First-principles data

| crystal | space group | case | theory | vacuum work function [eV] |
|---|---|---|---|---|
| Pb3GeSn2 | Imm2 | (010)-oriented surface, 7.0 Å thick | PBE+D3(BJ) | 4.44 |